Calculated properties

PBEsol+D3(BJ) run on CaMg2CdO4 (Cmmm), -3% (001) biaxial strain finished: ε_∞ (isotropic average) = 4.027, long-wavelength refractive index n_∞ averaged over polarisation directions = 2.007